{"formula": "Y4Co3Zn", "sg": "Pmm2", "case": "neutral Y vacancy (next to 5 Co and 2 Zn), 32-atom cell, from the pure elements", "xc": "r2SCAN meta-GGA", "defect formation energy [eV]": 3.35}
{"formula": "Mo2V5", "sg": "C2/m", "xc": "PET-OMat-S (machine-learned potential)", "energy of formation [eV per atom]": -0.08}
{"formula": "TlSbO4", "sg": "Cmmm", "case": "(100) surface, 10.3 Å film", "xc": "WC", "remark": "doubtful: it includes the strain energy of another functional's geometry", "surface energy [J/m²]": 1.62}
{"formula": "AgBi3O4Br2", "sg": "Amm2", "case": "Sn substituting for Bi (site 2 of 3), 1 in 9", "xc": "r²SCAN+rVV10", "theoretical widest gap near the Fermi level [eV]": 0.810, "theoretical gap between filled and empty levels [eV]": 0.810}
{"formula": "NaTl3Cu4Te2O12", "sg": "C2/m", "case": "Ag substituting for Cu, 1 in 8", "xc": "HSE06 hybrid DFT", "remark": "not the ground state", "theoretical widest gap near the Fermi level [eV]": 1.925, "theoretical gap between filled and empty levels [eV]": 1.925, "largest spin moment on one atom [μB]": 0.741}
{"formula": "V2IrCoSi2", "sg": "Pm", "case": "neutral V vacancy (site 4 of 8), 48-atom cell, from the pure elements", "xc": "N12", "remark": "doubtful: it includes the strain energy of another functional's geometry", "defect formation energy [eV]": 3.14}
{"formula": "Zr6N2O(001) slab", "sg": "Pnnm", "case": "film thickness 9.7 Å", "xc": "DFT (PBEsol)", "density of states within about 0.2 eV of the Fermi level [states/eV per atom]": 0.704}
{"formula": "AgNa4Cl5", "sg": "R-3m", "xc": "DFT (PBEsol)", "mean electron mass [electron masses]": 0.45}
{"formula": "MgBaS2(001) slab", "sg": "Pnma", "case": "film thickness 20.7 Å", "xc": "MACE-MPA-0+D3(BJ) (machine-learned potential)", "surface energy [J/m²]": 0.76}
{"formula": "RuW4V5(101) slab", "sg": "P4/mmm", "case": "film thickness 8.9 Å", "xc": "HSE06 hybrid DFT", "density of states within about 0.2 eV of the Fermi level [states/eV per atom]": 0.541}
{"formula": "full-Heusler AuBa2Sb(110) slab", "case": "film thickness 14.3 Å", "xc": "r²SCAN+D3(BJ)", "surface energy [J/m²]": 0.63}
{"formula": "CuMoTi2", "sg": "P4/mmm", "xc": "PET-MAD-S 1.6 (machine-learned potential)", "elastic constant C44 [GPa]": 56.70, "Poisson's ratio (Hill average)": 0.315, "longitudinal speed of sound in a polycrystal [km/s]": 5.523, "transverse speed of sound in a polycrystal [km/s]": 2.871, "elastic Debye temperature [K]": 387.6}